First-principles data

CuGaNSr in P4/nmm, no. 129; TPSS; calculated band gap Eg: 0.00 eV
Pd3Pt3Ti2 in R-3m, no. 166, 2 + 2 superlattice; DFT (r2SCAN); atomic volume: 15.0 Å^3/atom
Ba4PdPtSr6 in Pmmn, no. 59, 2 + 2 superlattice; DFT (PBEsol); formation energy from the elements: -0.25 eV/atom
InSb2Se, two-dimensional (2D) nanosheet, two layers, parallel, Sb over Se; mBEEF (remark: doubtful); vacuum work function: 5.55 eV
AsBiGe2P2Sn2Zn2 in P1, no. 1, 1 + 1 superlattice; DFT (r2SCAN); average DOS within approximately ±0.4 eV of the Fermi level: 0.114 states/eV per atom
AlNbW2 in P4/mmm, no. 123; PET-MAD-S 1.6 (machine-learned potential); bulk elastic modulus: 220 GPa
Pb2S4SeSn4Te in Cm, no. 8, 1 + 1 superlattice; PET-MAD-S 1.6 (machine-learned potential); formation energy from the elements: -0.47 eV/atom
TiGeO4 in I41/a; DFT (r2SCAN); median energy of optical transitions: 6.474 eV
Br6Cs2Mo in P-3m1, no. 164; PBEsol+DMFT; calculated band gap Eg: 0.00 eV
Lu2TaNbO8 in P-1, 2 + 2 superlattice; hybrid DFT (HSE06) (remark: doubtful); CBM effective mass: 1.98 m_0
Co2V2Se3S3 in Pm, 1 + 1 superlattice; MACE-MPA-0 (machine-learned potential); isotropic shear modulus μ (Hill approximation): 37.22 GPa; VRH Young's modulus: 93.51 GPa; ω_max(Γ) of the simulation cell: 336.2 cm-1; Poisson's ratio (Voigt–Reuss–Hill average): 0.256; vL (polycrystal): 4.572 km/s; polycrystalline transverse sound velocity: 2.617 km/s
BaSb2 in P21/m, no. 11; DFT (r2SCAN); mass density: 5.824 g/cm3; mean nearest-neighbour distance: 3.129 Å; unit-cell parameter a: 5.210 Å; b: 4.422 Å; unit cell dimension c: 9.609 Å; β (conventional cell): 101.2 degrees